First-principles data

* Ba$_2$ZrVO$_6$ in I4/mmm, no. 139, (110) facet, top layer ZrVO$_4$, then Ba$_2$O$_2$, from the bulk band edges: HSE06 hybrid DFT EA 3.9 eV
* AgInMo$_2$O$_8$ (silver indium molybdate) in P-3m1, no. 164, (10-12) facet, top layer O (out of MoO$_4$), then MoO$_3$ (out of MoO$_4$) and AgIn, from the bulk band edges: r2SCAN meta-GGA EA 4.0 eV
* BaPbSi$_2$O$_6$ in Cmcm, no. 63, (010) facet, top layer Ba, then 4 O, from the bulk band edges: HSE06 hybrid DFT EA 0.1 eV
* YMnAlO$_5$ in Pbam, no. 55, (100) facet, top layer 2 O, then Y, from the bulk band edges: HSE06 hybrid DFT EA 3.2 eV